Calculated properties

compound; symmetry; functional; result
tetragonal Ca2 Cu1 Fe1 O4; P4/mmm; RPBE; total magnetic moment per atom 0.42 μB/atom
hexagonal Ag5 La1; P6/mmm; PBEsol; "calculated density 9.191 g/cm³; average distance from each atom to its closest neighbor 2.851 Å; lattice parameter a 5.529 Å; lattice constant c 4.628 Å; avg. NN distance at the La site (18 neighbors) 3.468 Å"